Compound  Space group  System  Method  Result
CaRhGa3  I4mm, No. 107  -  LDA  density of states N(E) averaged over approximately EF ± 0.4 eV 0.479 states/eV per atom
In7As5Sb2  Immm  neutral As vacancy (site 1 of 3), 28-atom cell  PBEsol  density of states N(E) averaged over approximately EF ± 0.4 eV 0.443 states/eV per atom
Sr2Ru2As2N  C2/m, No. 12  P replacing As (PAs), 1-in-8 replacement  HSE06  density of states N(E) averaged over approximately EF ± 0.4 eV 0.382 states/eV per atom
Ba6O5F  C2/m, No. 12  Se replacing O (SeO) (site 2 of 3), 1-in-15 replacement  HISS  density of states N(E) averaged over approximately EF ± 0.4 eV 0.176 states/eV per atom
ZrTi2AgN  P4/mmm  Hf substituting for Zr, 25% Hf  LDA  density of states N(E) averaged over approximately EF ± 0.4 eV 0.824 states/eV per atom
Nb5Se2  I4/mmm  Ta substituting for Nb (8-fold site), 1 in 25  rev-vdW-DF2  density of states N(E) averaged over approximately EF ± 0.4 eV 0.731 states/eV per atom
Zr2RhNiCu2In2  P-4m2, No. 115  neutral Ni antisite on the Cu site (NiCu) (site 1 of 2), 32-site supercell  r²SCAN  density of states N(E) averaged over approximately EF ± 0.4 eV 0.561 states/eV per atom
NbRh2Al3  P4/mmm  Zn substituting for Al (8-fold site), 1 in 12  HISS  density of states N(E) averaged over approximately EF ± 0.4 eV 0.231 states/eV per atom
Mg5PdZn2  Fmmm, No. 69  neutral Pd vacancy (VPd), 32-site supercell  r2SCAN+SOC  density of states N(E) averaged over approximately EF ± 0.4 eV 0.302 states/eV per atom
IrAgBi2O8  P2/m, No. 10  -  LDA  density of states N(E) averaged over approximately EF ± 0.4 eV 0.457 states/eV per atom
Ti5MnIr6  Immm, No. 71  Pt replacing Ir (PtIr) (13-fold site), 1-in-12 replacement  PBEsol  density of states N(E) averaged over approximately EF ± 0.4 eV 0.612 states/eV per atom; near-EF spin polarization -3.01 %; net magnetic moment of the simulation cell (spin only) 2.729 μB; highest spin moment of any atom 2.170 μB
AgSO4  P-1  neutral O interstitial, 36-atom cell  LDA  density of states N(E) averaged over approximately EF ± 0.4 eV 0.304 states/eV per atom
W2Mo3AlN6  P3m1  -  r2SCAN-L  density of states N(E) averaged over approximately EF ± 0.4 eV 0.585 states/eV per atom
Ni2In3  P-3m1, No. 164  Lu replacing In (LuIn) (11-fold site), 1-in-18 replacement  mBEEF  density of states N(E) averaged over approximately EF ± 0.4 eV 0.347 states/eV per atom
Ti4AuZn  P4/mmm, No. 123  Zr replacing Ti (ZrTi) (next to 8 Ti and 4 Zn), 1-in-16 replacement  r²SCAN  density of states N(E) averaged over approximately EF ± 0.4 eV 0.681 states/eV per atom
Ta6AlGe  Pm-3, No. 200  -  r2SCAN+SOC  density of states N(E) averaged over approximately EF ± 0.4 eV 1.012 states/eV per atom